{"formula": "Sr3Ga2As4 (strontium gallium arsenide)", "sg": "C2/c, No. 15", "xc": "r2SCAN meta-GGA", "density [g/cm³]": 4.78, "energy above competing phases [meV/atom]": -6, "cohesive energy [eV/atom]": 3.56, "measured": "density = 4.847 g/cm³ (single crystal, 200 K, calculated from X-ray cell)"}
{"formula": "Ti3N (titanium nitride)", "sg": "P6322, No. 182", "xc": "r2SCAN meta-GGA", "density [g/cm³]": 4.75, "energy above competing phases [meV/atom]": 14, "cohesive energy [eV/atom]": 5.79, "states at Fermi level [per eV per atom]": 0.35}
{"formula": "ZnVF6 (zinc vanadium fluoride)", "sg": "P-1, No. 2", "xc": "r2SCAN+U", "density [g/cm³]": 3.88, "energy above competing phases [meV/atom]": -23}
{"formula": "Pd4S", "sg": "P-421c", "xc": "r2SCAN meta-GGA", "density [g/cm³]": 10.20, "energy above competing phases [meV/atom]": -2, "cohesive energy [eV/atom]": 4.09, "states at Fermi level [per eV per atom]": 0.49, "measured": "density = 10.27 g/cm³ (single crystal, 298 K)"}